First-principles data

[r²SCAN on HSE06 geometries] wurtzite GaN [P6_3mc], manganese–scandium defect pair (Mn_Ga–Sc_Ga), charge +2, spin 1, about Cs symmetry, nucleus: Mn with 4 N at 1.78 to 1.81 Å, part of the defect and with the most spin (remark: transition-metal guests' couplings missed their lab check; the orbital term is left out, and may be large): isotropic ⁵⁵Mn hyperfine coupling a = -57.6 MHz, axial ⁵⁵Mn hyperfine coupling b (A∥ = a + 2b) = -5.68 MHz